Simulation summary

Ba₂ScBiN₆ (barium scandium bismuth nitride) (No. 123), ε = +2.4% along [110], all other strain components zero / HSE06 / calculated VBM–CBM gap 0.00 eV
NbVO5 (P4/nmm), on the lattice of NbPO5 / PBEsol / calculated min. direct gap 1.729 eV